Task: estimate the revPBE result for Fe3Si (Fm-3m).
Answer: ΔE_f -0.29 eV/atom
Experimentally, it has a formation enthalpy of -93.8 kJ/mol (298 K).